formula & symmetry & theory & result \\
\hline
SrIr & Cmcm & r²SCAN & Ir 5d electron count per atom (filled states) 8.3; DOS-weighted average of E − E$_{F}$ over occupied Ir 5d states -2.53 eV \\
PtY$_{4}$S$_{2}$ & Cmcm, #63 & r²SCAN & Y 4d electron count per atom (filled states) 2.1; DOS-weighted average of E − E$_{F}$ over occupied Y 4d states -2.61 eV; Pt 5d electron count per atom (filled states) 8.9; DOS-weighted average of E − E$_{F}$ over occupied Pt 5d states -3.37 eV; S 3p electron count per atom (filled states) 4.6; DOS-weighted average of E − E$_{F}$ over occupied S 3p states -5.15 eV \\
SnCo$_{2}$Sc$_{6}$ & Immm, #71 & r²SCAN & Sn 5p electron count per atom (filled states) 3.5; DOS-weighted average of E − E$_{F}$ over occupied Sn 5p states -2.57 eV \\
MoLaB$_{3}$ & P2$_{1}$/m, #11 & r²SCAN & B 2p electron count per atom (filled states) 2.4; DOS-weighted average of E − E$_{F}$ over occupied B 2p states -4.59 eV \\